DFT results

DFT (r2SCAN) gives a Ge2O≡Si• center near the interface of HfO2/SiO2 with Si0.75Ge0.25(001) coherently strained to Si (0.4 Å into the Si0.75Ge0.25 from interface 4, the lower (001) face of Si0.75Ge0.25 against SiO2, total charge 0, reaction: Si-H + HF → Si-F + H2) (remark: one path at one site in one model; not checked against measurements) a forward barrier of 1.93 eV.

hybrid DFT (HSE06) gives oxygen vacancy near the a-SiO2/a-InGaZnO4 interface (5.9 Å into the amorphous SiO2 from interface 2, total charge 0, reaction: Si-Si + a free H atom → Si• + H-Si, or a bridge of H) (remark: one path at one site in one model; not checked against measurements) a forward barrier of 0.06 eV.

r²SCAN+rVV10 gives a Si dangling bond (backed by three Si, a centre of the Pb family) near the interface of Si(110) surface covered with SiO2 (0.9 Å into the Si from interface 1, total charge 0, reaction: Si• + HCl → Si-Cl + H) (remark: one path at one site in one model; the released atom ends up bonded, not free; not checked against measurements) a forward barrier of 0.17 eV, a reverse barrier of 1.17 eV and a reaction energy (final less initial state) of -1.00 eV.

DFT (r2SCAN) predicts that an N vacancy near the interface of Si3N4 on the polar faces of Al0.25Ga0.75N (3.9 Å into the Al0.25Ga0.75N from interface 1, the metal face, (0001), of Al0.25Ga0.75N against Si3N4, total charge +2, reaction: H in the N vacancy → the vacancy + H on a nearby anion) (remark: one path at one site in one model; not checked against measurements) has a forward barrier of 2.20 eV.

DFT (r2SCAN) gives a Ge dangling bond backed by two Si and one Ge near the interface of SiO2 on relaxed Si0.25Ge0.75(001) (0.9 Å into the Si0.25Ge0.75 from interface 1, total charge +1, reaction: Ge-H + H on an anion → bare Ge + H2) (remark: one path at one site in one model; the reactants have a lower arrangement; the same calculation in HSE06 missed its lab check) a forward barrier of 0.24 eV and a reaction energy (final less initial state) of -0.28 eV.

hybrid DFT (HSE06) predicts that an O vacancy near the interface of SiO2 on the (0001) and (000-1) faces of 4H-SiC (3.5 Å into the amorphous SiO2 from interface 1, the Si face, (0001), of 4H-SiC against SiO2, total charge 0, reaction: Si-Si + H2 → Si-H + H-Si) (remark: one path at one site in one model; not checked against measurements) has a forward barrier of 1.91 eV, a reverse barrier of 3.05 eV and a reaction energy (final less initial state) of -1.14 eV.

hybrid DFT (HSE06) predicts that an O vacancy near the interface of amorphous Al2O3 on bixbyite In2O3(001) (5.1 Å into the amorphous Al2O3 from interface 2, total charge +1, reaction: H in the O vacancy → the vacancy + H on a nearby anion) (remark: one path at one site in one model; not checked against measurements) has a forward barrier of 2.47 eV.

RPBE gives a Si dangling-bond defect with one Si–O and two Si–Si back bonds near the interface of the HfO2/nitrided SiO2 bilayer on (001)-oriented Si (0.4 Å into the Si from interface 4, the lower (001) face of Si against SiO2, total charge 0, reaction: Si• + H2 → Si-H + H) (remark: one path at one site in one model; the released atom ends up bonded, not free; more than one step, with one saddle converged; the same calculation in HSE06 missed its lab check) a forward barrier of 1.15 eV.

HISS gives an O vacancy near the interface of Al2O3 on cation-terminated In0.5Ga0.5As(001) (5.8 Å into the amorphous Al2O3 from interface 1, the upper cation-terminated (001) face of In0.5Ga0.5As against Al2O3, total charge +1, reaction: H in the O vacancy → the vacancy + H on a nearby anion) (remark: one path at one site in one model; not checked against measurements) a forward barrier of 2.58 eV.

DFT (r2SCAN) gives intact Zn–O bond near the amorphous Al2O3/amorphous InGa3Zn2O8 interface (1.6 Å into the amorphous InGa3Zn2O8 from interface 1, total charge 0, reaction: Zn-O + H2 → Zn-H + H-O) (remark: one path at one site in one model; not checked against measurements) a forward barrier of 0.46 eV, a reverse barrier of 0.23 eV and a reaction energy (final less initial state) of 0.23 eV.

hybrid DFT (HSE06) gives a threefold-coordinated Si atom with one dangling bond and three Si neighbours, near the interface between Si2N2O and Si(001) (1.0 Å into the Si from interface 2, total charge +1, reaction: Si-H + H in a bond of the channel → bare Si + H2) (remark: one path at one site in one model; the H2 is bound to the site; the reactants have a lower arrangement; this method missed its lab check) a forward barrier of 0.78 eV and a reaction energy (final less initial state) of 0.47 eV.

RPBE predicts that an O vacancy near the interface of amorphous Al2O3 on amorphous In3GaZn2O8 (0.4 Å into the amorphous In3GaZn2O8 from interface 1, total charge 0, reaction: the O vacancy + H2 → 2 H on its cations) (remark: one path at one site in one model; not checked against measurements) has a forward barrier of 0.68 eV, a reverse barrier of 0.97 eV and a reaction energy (final less initial state) of -0.29 eV.

DFT (r2SCAN) gives an O vacancy near the interface of amorphous HfO2 on amorphous SiO2 (0.8 Å into the amorphous SiO2 from interface 1, total charge +1, reaction: H in the O vacancy → the vacancy + H on a nearby anion) (remark: one path at one site in one model; not checked against measurements) a forward barrier of 1.16 eV, a reverse barrier of 1.68 eV and a reaction energy (final less initial state) of -0.52 eV.

HISS predicts that a regular Al-O bond near the interface of amorphous Al2O3 on amorphous InGaZnO4 (0.3 Å into the amorphous InGaZnO4 from interface 1, total charge 0, reaction: among the atoms of Al-O + H2, a step that breaks In-O, Zn-O, Zn-O and H-H and forms Zn-O, Zn-H, Zn-O and O-H) (remark: one path at one site in one model; a more direct path may be much lower; not checked against measurements) has a forward barrier of 2.01 eV and a reverse barrier of 1.11 eV.

HISS gives a Si dangling bond (backed by three Si) near the interface of SiO2 on Si0.75Ge0.25(001) strained to Si (0.8 Å into the Si0.75Ge0.25 from interface 2, total charge 0, reaction: Si-H → H in one of that atom's back bonds) (remark: one path at one site in one model; the same calculation in HSE06 missed its lab check) a forward barrier of 1.88 eV, a reverse barrier of 0.37 eV and a reaction energy (final less initial state) of 1.51 eV.

r²SCAN+rVV10 predicts that intact Al–O bond near the amorphous HfO2/amorphous Al2O3 interface (1.3 Å into the amorphous Al2O3 from interface 1, total charge 0, reaction: Al-O + H2 → Al-H + H-O) (remark: one path at one site in one model; the bonds that change differ from those named; not checked against measurements) has a forward barrier of 1.32 eV, a reverse barrier of 0.31 eV and a reaction energy (final less initial state) of 1.00 eV.